Simulation summary

According to harmonic transition-state theory on RPBE//rev-vdW-DF2, the reaction SiH(CH3)3* → SiH(CH3)2* + CH3* on Ru(0001) precovered with 3.1 Me-amd per nm² (1.59 nm² cell, Me-amd: N,N'-dimethylacetamidinate) (remark: the barrier may be too high, as the path starts above the reactants' lowest state; the barrier may be too low, as DFT didn't follow the whole path; may be too fast, as any rise to the separated fragments isn't counted; the reactant is unbound in this method, so this means little) has a log10(k1/s⁻¹), forward step, T = 200 °C of -24.7, a log10(k1/s⁻¹), forward step, T = 300 °C of -18.2 and a log10(k1/s⁻¹), forward step, T = 400 °C of -13.7.